Simulation summary

| Crystal | Space group | Case | Theory | Result |
|---|---|---|---|---|
| (0001)-oriented YGa<sub>3</sub> surface | R-3m | 9.2 Å film | WC | density of states within about 0.2 eV of the Fermi level 0.694 states/eV per atom |
| Cs2CO3 | P21/c | N substituting for O (site 1 of 3), 1 in 12 | DD-r2SCANH | calculated gap between filled and empty levels 6.101 eV; net spin moment of the cell 1 μB; largest spin moment on one atom 0.631 μB |